Computed values

BPSG dielectric containing three boron and two phosphorus atoms per 14 silicon atoms (represented by Si28B6P4O75), reaction P=O + H2 → P(H)-OH of one molecule with one P=O bond, at one 1.45 Å bond picked as typical, with the attacked P bonded to O at 1.45, O at 1.56, O at 1.56 and O at 1.58 Å, and the double bond's O to 1 P, at the transition state by r2SCAN+rVV10 (remark: the glass is a bond-switching model) -> Bader atomic charge Q of the attacked phosphorus centre 3.70 e, Bader net atomic charge q(O) of the double-bond oxygen -1.40 e, Bader charge on the attacking H atom of the molecule -0.51 e, Bader charge q(H) of the transferred atom 0.53 e
PSG with a 1:8 P:Si atomic ratio (modeled as Si32P4O74), reaction P-O + H2S → P-SH + H-O of one molecule with one P-O bond, one 1.58 Å P–O bond chosen for a low transition state, attacked P bonded to 4 O, leaving O bonded to 1 P and 1 Si at 143° to the bond, with the molecule alongside before reaction by r2SCAN+rVV10 (remark: the glass is a bond-switching model) -> Bader atomic charge Q of the attacked phosphorus centre 3.76 e, q_Bader(leaving O) -1.61 e, Bader charge of the sulfur from the molecule 0.08 e, Bader charge q(H) of the transferred atom -0.02 e